compound	case	functional	remark	log10 of the reaction probability per collision from the gas (300 °C, if the layer doesn't block it)
dissociation of adsorbed HBr into adsorbed Br and H on Mo(110) with 8.0 preadsorbed N atoms per nm²	supercell area of 1.12 nm²	harmonic transition-state theory on r2SCAN+rVV10//rev-vdW-DF2	the same calculation in rev-vdW-DF2 missed its lab check on clean surfaces' barriers; the layer rearranges into a higher form than its reference, and a lower one may exist; the barrier may be far too high, as the top wasn't joined to the reactant; any barrier to entering the layer is left out; no saddle, as the path falls straight to the products	-2.1